First-principles data

Q: What does ωB97M-V//r2SCAN+rVV10 give for the etch step (*O)3SiF + Cl2(g) → (*O)2SiClF + *OCl (Cl2 breaking the Si-O back bond) on amorphous SiO2 film surface carrying 4.1 fluorine atoms per nm² (bonded neighbors of one Si in the initial state: F (1.56 Å), O (1.61 Å), O (1.62 Å), O (1.63 Å), lateral cell area 1.45 nm²) (remark: not checked against measurements; one patch of a glass that a learned potential made; one site of one small amorphous model; the surface is metastable, as it has a lower form)?
A: The energy of adsorption before the reaction step (negative if bound) is -0.38 eV, the reaction energy relative to the separated reactants is 0.30 eV and the product energy relative to the isolated reactants, at the most favourable site found is 0.12 eV.